Calculated properties

MgPH [C2] was studied in r2SCAN with spin–orbit coupling, where its valence-band spin splitting equals 3 meV and its conduction-band spin splitting equals 0.00 meV.
CaScAlSiO6 [C2] was studied in r2SCAN with spin–orbit coupling, where its valence-band spin splitting equals 0.00 meV and its conduction-band spin splitting equals 0.00 meV.
C5HF4N [Pnma] was studied in r2SCAN with spin–orbit coupling, where its valence-band spin splitting equals 0.00 meV, its spin-splitting coefficient α_VB equals 0.00 eV Å, its conduction-band spin splitting equals 0.00 meV and its k-linear conduction-band spin-splitting coefficient equals 0.00 eV Å.
Within r2SCAN with spin–orbit coupling, C16H11ClO2 [P-1] is found to have a valence-band spin splitting of 0.00 meV, a spin-splitting coefficient α_VB of 0.00 eV Å, a conduction-band spin splitting of 0.00 meV and a k-linear conduction-band spin-splitting coefficient of 0.00 eV Å.
C2H4Ba2F2O6S2 [P21/c, #14] was studied in r2SCAN with spin–orbit coupling, where its valence-band spin splitting equals 0.00 meV, its spin-splitting coefficient α_VB equals 0.00 eV Å, its conduction-band spin splitting equals 0.00 meV and its k-linear conduction-band spin-splitting coefficient equals 0.00 eV Å.
Sb2XeF12 [P21] was studied in r2SCAN with spin–orbit coupling, where its valence-band spin splitting equals 21 meV and its conduction-band spin splitting equals 0.00 meV.
Within r2SCAN with spin–orbit coupling, RbK3(TeO3)2 [P-3, #147] is found to have a valence-band spin splitting of 0.00 meV, a spin-splitting coefficient α_VB of 0.00 eV Å, a conduction-band spin splitting of 0.00 meV and a k-linear conduction-band spin-splitting coefficient of 0.00 eV Å.
Within r2SCAN with spin–orbit coupling, PbScInCl6 [P312] is found to have a valence-band spin splitting of 5 meV, a spin-splitting coefficient α_VB of 0.06 eV Å and a conduction-band spin splitting of 110 meV.
C11H23Cl2NSi2Ti [P-1] was studied in r2SCAN with spin–orbit coupling, where its valence-band spin splitting equals 0.00 meV, its spin-splitting coefficient α_VB equals 0.00 eV Å, its conduction-band spin splitting equals 0.00 meV and its k-linear conduction-band spin-splitting coefficient equals 0.00 eV Å.
aluminum vanadium oxide (AlVO4) [C2221, #20] was studied in r2SCAN with spin–orbit coupling, where its valence-band spin splitting equals 0.00 meV and its conduction-band spin splitting equals 0.00 meV.
lithium lead protactinium sulfide (LiPbPaS4) [Imma, #74] was studied in r2SCAN with spin–orbit coupling, where its valence-band spin splitting equals 0.00 meV, its spin-splitting coefficient α_VB equals 0.00 eV Å, its conduction-band spin splitting equals 0.00 meV and its k-linear conduction-band spin-splitting coefficient equals 0.00 eV Å.
K2CdP2O6 [C2/m] was studied in r2SCAN with spin–orbit coupling, where its valence-band spin splitting equals 0.00 meV, its spin-splitting coefficient α_VB equals 0.00 eV Å, its conduction-band spin splitting equals 0.00 meV and its k-linear conduction-band spin-splitting coefficient equals 0.00 eV Å.
Within r2SCAN with spin–orbit coupling, CaBiO2Br [P21/m, #11] is found to have a valence-band spin splitting of 0.00 meV, a spin-splitting coefficient α_VB of 0.00 eV Å, a conduction-band spin splitting of 0.00 meV and a k-linear conduction-band spin-splitting coefficient of 0.00 eV Å.
Within r2SCAN with spin–orbit coupling, thallium uranium sulfide (Tl2US4) [Pbam, #55] is found to have a valence-band spin splitting of 0.00 meV, a spin-splitting coefficient α_VB of 0.00 eV Å, a conduction-band spin splitting of 0.00 meV and a k-linear conduction-band spin-splitting coefficient of 0.00 eV Å.
In3AsSe2S [Pmn21, #31] was studied in r2SCAN with spin–orbit coupling, where its valence-band spin splitting equals 0.00 meV, its conduction-band spin splitting equals 0.00 meV and its k-linear conduction-band spin-splitting coefficient equals 0.19 eV Å.
Within r2SCAN with spin–orbit coupling, barium tin bromide (BaSnBr6) [C2/m, #12] is found to have a valence-band spin splitting of 0.00 meV, a spin-splitting coefficient α_VB of 0.00 eV Å, a conduction-band spin splitting of 0.00 meV and a k-linear conduction-band spin-splitting coefficient of 0.00 eV Å.